Computed values

ZrFe4Al8 in I4/mmm by r²SCAN (remark: without LO-TO splitting) -> maximum zone-center phonon frequency (no LO-TO splitting) 420 cm-1
calcium metagermanate perovskite in No. 62, calculated at 600 K by r²SCAN -> κ$_L$ 4.7 W/mK, isotopically pure κ$_{ph}$ 4.7 W/mK, polycrystalline lattice thermal conductivity (100 nm grain size) 4.0 W/mK, lattice thermal diffusivity 1.3 mm²/s, volumetric heat capacity at constant volume 3.71 MJ/(m³ K), C$_v$-weighted anharmonic phonon linewidth as % of frequency 4.9
orthorhombic perovskite calcium titanate, n-type carriers by r2SCAN+SOC -> S (600 K, doping 1e+18 cm⁻³) -737 uV/K, S (600 K, doping 1e+19 cm⁻³) -539 uV/K, S (600 K, doping 1e+20 cm⁻³) -343 uV/K, S (600 K, doping 1e+21 cm⁻³) -158 uV/K
hexagonal La2O3 in P-3m1, holes by PBEsol on HSE06 bands+SOC (remark: Along at least one direction, the mobility isn't converged; At their thermal speed the carriers would travel less than 0.5 nm between collisions, so transport in bands, which the calculation assumes, doesn't hold) -> drift mobility along the a axis at 300 K 1.7 cm2/V·s, carrier drift mobility in the c direction at 300 K 6.4 cm2/V·s